Computed values

formula & system & theory & remark & result \\
\hline
amorphous Ga-Zn-O with Ga:Zn = 1:2 & Zn atom (bonded to 4 O; to 5 O without the defect; 2.42 Å from the defect) at an O vacancy (charge +2; the missing O was bonded to 1 Ga and 3 Zn; nearest metals Ga at 2.1 Å, Zn at 2.3 Å, Zn at 2.4 Å, Zn at 2.5 Å and Zn at 3.2 Å) & LAK on r2SCAN geometries & such values missed their lab check; a learned potential made the glass; the sign means little, as η is near 1 & ⁶⁷Zn C_Q 23.9 MHz \\
amorphous In-Zn-O with In:Zn = 1:2 & Zn atom (bonded to 5 O at 1.95 to 2.18 Å), defect-free quenched configuration #4 & DFT-r2SCAN & such values missed their lab check; a learned potential made the glass & ⁶⁷Zn C_Q 17.5 MHz; quadrupolar asymmetry 0.54 \\
amorphous Ga-Zn-O with Ga:Zn = 1:5 & Zn atom (bonded to 5 O; 3.39 Å from the defect) at interstitial H (charge -1; as H on metal; nearest metals Zn at 1.6 Å, Zn at 1.8 Å, Zn at 3.0 Å, Zn at 3.0 Å and Zn at 3.2 Å) & DFT-r2SCAN & such values missed their lab check; a learned potential made the glass; usually not the lowest form at this charge & ⁶⁷Zn C_Q 17.9 MHz; quadrupolar asymmetry 0.20 \\
amorphous In-Zn-O with In:Zn = 1:5 & Zn atom (bonded to 4 O; 3.32 Å from the defect) at an O vacancy (charge +2; the missing O was bonded to 1 In and 3 Zn; nearest metals Zn at 2.2 Å, In at 2.3 Å, Zn at 2.3 Å, Zn at 2.5 Å and Zn at 3.3 Å) & HSE06 on r2SCAN geometries & such values missed their lab check; a learned potential made the glass & ⁶⁷Zn C_Q 20.2 MHz \\
amorphous phase of In-Ga-Zn-O with 2:1:3 cation stoichiometry & Zn atom (bonded to 4 O at 1.85 to 2.06 Å), defect-free quenched configuration #6 & HSE06 on r2SCAN geometries & such values missed their lab check; a learned potential made the glass & ⁶⁷Zn C_Q -30.1 MHz \\
amorphous phase of In-Ga-Zn-O with 1:3:6 cation stoichiometry & Zn atom (with a share of the trapped electrons; neighbours O at 2.01, 2.16 and 2.20 Å; nearest metal Zn at 2.39 Å; 2.74 Å from the defect) at interstitial H (charge -1; as a hydroxyl; nearest metals Zn at 2.3 Å, Zn at 2.5 Å, Ga at 2.6 Å, Ga at 2.6 Å and Zn at 2.7 Å) & HSE06 on r2SCAN geometries & such values missed their lab check; a learned potential made the glass; it may ionize in a larger cell; metals trap two of the electrons, and in HSE06 such forms are almost never as stable as charge +1 & ⁶⁷Zn C_Q 25.8 MHz; quadrupolar asymmetry 0.83 \\
amorphous Ga-Zn-O with Ga:Zn = 1:1 & Zn atom (bonded to 4 O; 3.58 Å from the defect) at an O vacancy (charge 0; the missing O was bonded to 3 Ga; nearest metals Ga at 1.5 Å, Ga at 1.9 Å, Ga at 2.1 Å, Zn at 3.2 Å and Zn at 3.6 Å) & DFT-r2SCAN & such values missed their lab check; a learned potential made the glass; includes a lasting rearrangement of the glass & ⁶⁷Zn C_Q 22.4 MHz; quadrupolar asymmetry 0.38 \\
amorphous In-Zn-O with In:Zn = 1:3 & Zn atom (bonded to 4 O; 2.86 Å from the defect) at interstitial H (charge +1; as a hydroxyl; nearest metals Zn at 2.3 Å, Zn at 2.4 Å, In at 2.7 Å, Zn at 2.9 Å and Zn at 3.2 Å) & HSE06 on r2SCAN geometries & such values missed their lab check; a learned potential made the glass; includes a lasting rearrangement of the glass & ⁶⁷Zn C_Q 11.5 MHz \\